Calculated properties

[ωB97M-V with measured sublimation enthalpies] the reaction Ru(cymene)(chd)(g) + 7 HCOOH(g) → Ru(s) + 14 CO(g) + 9 CH4(g), chd: 1,3-cyclohexadiene, cymene: p-cymene (remark: this method missed its lab check): reaction enthalpy at 298 K = 2.99 eV
[ωB97M(2) with measured sublimation enthalpies and rev-vdW-DF2's formation energy of the solid] reaction Nb(CH3O)5(g) + 2 SiH4(g) → NbSi2(s) + 5 CO(g) + 23/2 H2(g) (remark: the same calculation in ωB97M-V missed its lab check): reaction enthalpy at 298 K = 5.78 eV
[CCSD(T) with measured sublimation enthalpies] reaction MoCp(CO)2(NO)(g) + 3/4 chd(g) → Mo(s) + 3/4 C6H6(g) + CpH(g) + 3/2 CO2(g) + 1/2 HCN(g) + 1/4 N2(g), chd: 1,3-cyclohexadiene: reaction enthalpy at 298 K = -1.95 eV
[ωB97M-V with measured sublimation enthalpies and rev-vdW-DF2's formation energy of the solid] the reaction Ni(iPr-dad)2(g) + 2 SiH4(g) → NiSi2(s) + 4 CH3C(CH2)NH2(g) + 2 C2H4(g) + 2 H2(g), iPr-dad: 1,4-diisopropyl-1,4-diazabutadiene (remark: this method missed its lab check): reaction enthalpy at 298 K = -0.28 eV
[ωB97M(2) with measured sublimation enthalpies and rev-vdW-DF2's formation energy of the solid] reaction WO2Cl2(gas) + 12 SiHCl3(gas) ⟶ WSi2(solid) + 8 SiCl4(gas) + 2 SiCl3OH(gas) + 5 H2(gas) (remark: the same calculation in ωB97M-V missed its lab check): reaction enthalpy at 298 K = -3.69 eV
[CCSD(T) with measured sublimation enthalpies] overall reaction IrF6(g) + (3/2) SiH4(g) = Ir(s) + (3/2) SiF4(g) + 3 H2(g): reaction enthalpy at 298 K = -16.13 eV
[ωB97M-V with measured sublimation enthalpies and rev-vdW-DF2's formation energy of the solid] reaction Ru(tmm)(CO)3(g) + SiH3CH3(g) → RuSi(s) + 5/3 CH3CCH(g) + 3 CO(g) + 8/3 H2(g), tmm: trimethylenemethane (remark: this method missed its lab check): reaction enthalpy at 298 K = 2.65 eV
[ωB97M(2) with measured sublimation enthalpies] the reaction Rh(acac)(cod)(g) + 24 H2O(g) → Rh(s) + 13 CO2(g) + 67/2 H2(g), acac: acetylacetonate, cod: 1,5-cyclooctadiene (remark: the same calculation in ωB97M-V missed its lab check): reaction enthalpy at 298 K = 10.04 eV